Calculated properties

[r2SCAN on HSE06 geometries] diamond cubic Si (Fd-3m), H interstitial complexed with substitutional Au, charge -1, spin 1/2, about C1 symmetry, nucleus: Si with 3 Si at 2.32 to 2.35 Å, 1 Au at 2.45 Å and 1 H at 2.62 Å, with the most spin (remark: the isotropic part lacks core polarization): isotropic part of the ²⁹Si hyperfine tensor = -110 MHz, ²⁹Si anisotropic HFCC A_aniso (A∥ = A_iso + 2A_aniso) = -25.7 MHz